Calculated properties

ordered Cr2S1.5Se1.5 in R3, ε_[0001] = +0.8%, uniaxial | r²SCAN | volume per atom 18.7 Å3/atom
L12 Ni3Pt | GGA-PBEsol | c12 194.5 GPa | c44 141.7 GPa | maximum local spin moment 0.680 μB | Voigt-Reuss-Hill Poisson ratio ν_VRH 0.311 | longitudinal wave velocity of the polycrystalline aggregate 5.307 km/s | transverse elastic wave velocity in the polycrystal 2.779 km/s
GeHfO6Si in P2 | GGA-PBEsol (remark: doubtful) | harmonic mean of the directional hole effective masses 2.574 m_e
Si2Sn in P6/mmm | PET-MAD-S 1.6 (machine-learned potential) (remark: doubtful: it relaxed to a cell whose proportions differ from the given one's by over 8%) | energy per atom referenced to the P3m1 structure 451.8 meV per atom